Calculated properties

Formula; Theory; Log10 of the forward rate constant in s⁻¹ (200 °C); Log10 of the forward rate constant in s⁻¹ (300 °C); Log10 of the forward rate constant in s⁻¹ (400 °C); Log10 of the backward rate constant in s⁻¹ (300 °C, per site at unit coverages); Log10 of the reaction probability per collision from the gas (300 °C)
surface dissociation step HCN* + * → CH* + N* on Al/Ir-terminated IrAl(110); harmonic transition-state theory on RPBE//rev-vdW-DF2; -1.8; 0.7; 2.5; 4.1; -12.0